First-principles data

With r2SCAN, we obtain for InScN2 in R-3m, rhombohedral (at 9 GPa) a cell parameter a of 3.222 Å, a c of 15.46 Å, a calculated density of 6.731 g/cc, a mean NN distance of 2.247 Å, a shortest N–neighbor distance in the first coordination shell of 2.231 Å and a maximum first-shell bond length around nitrogen of 2.296 Å.
Calculations on Sr4CdHgAs4 in Cm with HSE06 yield a cell parameter a of 16.96 Å, a cell length b of 4.462 Å, a c of 7.664 Å, a calculated density of 5.514 g/cc, a mean NN distance of 2.886 Å and an interaxial angle β in the conventional cell of 90.09 degrees.
Calculations on GaInN2 in Pmn2_1, orthorhombic with r2SCAN yield a cell parameter a of 3.348 Å, a cell length b of 5.892 Å, a c of 5.409 Å, a calculated density of 6.616 g/cc and a mean NN distance of 1.991 Å.
With HSE06, we obtain for CsAuC2 in P4/mmm a cell parameter a of 4.843 Å, a c of 5.206 Å, a calculated density of 4.813 g/cc and a mean NN distance of 1.984 Å.
With r2SCAN, we obtain for ZnCuY in C2/m, monoclinic a cell parameter a of 9.705 Å, a cell length b of 4.350 Å, a c of 6.938 Å, a calculated density of 6.503 g/cc, a mean NN distance of 2.632 Å and an interaxial angle β in the conventional cell of 130.6 degrees.
With HSE06, we obtain for Cu5LaF8 in I-4m2, tetragonal (remark: doubtful: two programs disagree under PBEsol) a cell parameter a of 8.214 Å.
Calculations on SrSeO4 in I4_1/a, tetragonal (-2.25% biaxial strain in the (001) plane) with r2SCAN yield a cell parameter a of 5.119 Å, a c of 12.44 Å, a calculated density of 4.700 g/cc, a mean NN distance of 1.793 Å, a shortest Se–neighbor distance in the first coordination shell of 1.643 Å and a maximum first-shell bond length around selenium of 1.643 Å. Experiment gives unstrained SrSeO4 (orthorhombic) a density of 4.25 g/cm³ (298 K).
With r2SCAN, we obtain for Ru3V in P6_3/mmc, hexagonal a cell parameter a of 5.421 Å, a c of 4.220 Å, a calculated density of 10.95 g/cc and a mean NN distance of 2.611 Å.